DFT results

At the RPBE on r2SCAN geometries level, Pt migration by the vacancy mechanism in MoP in P-6m2 (on P's site, paired with a vacancy of P) (remark: not checked against measurements) shows a solute–vacancy binding enthalpy at 0 K (positive when the pair is bound) of 0.16 eV.